amorphous InGaZnO4, O atom (neighbours Ga at 1.84 Å (which has 5 O), Zn at 1.97 Å (4 O), In at 2.10 Å (4 O)), defect-free, quenched sample 6, 1 eV broadening, energy scale calibrated to ZnO's measured peak by r²SCAN with a full core hole (remark: such values missed their lab check; a learned potential made the glass) → onset of the O K-edge absorption (where the cross-section reaches 0.25 Mb) 531.08 eV, centroid of the O K-edge absorption (over 528 to 548 eV) 538.84 eV, peak energy of the O K-edge absorption (1st of 3 peaks) 534.6 eV, peak energy of the O K-edge absorption (2nd of 3 peaks) 539.0 eV, peak energy of the O K-edge absorption (3rd of 3 peaks) 545.6 eV